Computed values

- cubic Zn$_3$V$_2$O$_8$ [No. 212]: r2SCAN E$_f$ -2.1 eV/atom
- olivine-type Ca$_2$SnS$_4$, substitutional sodium impurity at the calcium site: r2SCAN+rVV10, against HSE06's band edges ionization energy of the deepest defect level, measured from the nearer band edge 0.81 eV, E$_A$ − E$_V$ of the dopant 0.81 eV